Simulation summary

m-ZrO2(-111) hydroxylated with 4.5 bridging OH nm⁻², reaction [C6H6N]* + Hf(NMe2)4 → NMe2* + [C6H6N]Hf(NMe2)3* (Hf(NMe2)4 = tetrakis(dimethylamido)hafnium) at a full inhibitor layer of aniline (bound by aniline + OH* → C6H6N* + H2O; 2.3 per nm²), 1.33 nm² cell
functional: rev-vdW-DF2//r2SCAN+rVV10
remark: not checked against measurements; in the adsorbed product the ligand only bridges to the surface
final-state energy with products adsorbed, relative to reactants at infinite separation: -0.39 eV